Calculated properties

compound, space group, functional, remark, electron band mass [m_e]
Ge4SOSeTe, Pm, GGA-PBE, -, 0.40
SnGeSi4, Imm2, GGA-PBEsol, doubtful: the gap is so narrow that the bands may be inverted, 0.28